Task: estimate the r²SCAN+rVV10 result for W3MoS2Se6 [No. 156] (remark: doubtful: it includes the strain energy of another functional's geometry).
Answer: formation energy -0.7 eV/atom

Task: estimate the SevenNet-l3i5 (machine-learned potential) result for LaAl2Ge2 [P-3m1].
Answer: formation energy -0.5 eV/atom

Task: estimate the DFT (LDA) result for Na2H2OSe [No. 6].
Answer: formation energy -1.0 eV/atom

Q: What does DFT (LDA) give for HfMoS4 [No. 6] (remark: doubtful: it includes the strain energy of another functional's geometry)?
A: The formation energy is -1.2 eV/atom.

Task: estimate the DFT-PBE result for Cd2Hg4S3Te3 [No. 156] (remark: doubtful: it includes the strain energy of another functional's geometry).
Answer: formation energy -0.3 eV/atom

Q: What does rev-vdW-DF2 give for PbSiCSn [No. 25] (remark: doubtful: it includes the strain energy of another functional's geometry)?
A: The formation energy is 0.4 eV/atom.

Task: estimate the SevenNet-0 (machine-learned potential) result for ErCoMnSi2 [No. 119] (remark: not the ground state).
Answer: formation energy -0.7 eV/atom

Task: estimate the DFT (LDA) result for Pt5ZnSi [P4/mmm].
Answer: formation energy -0.5 eV/atom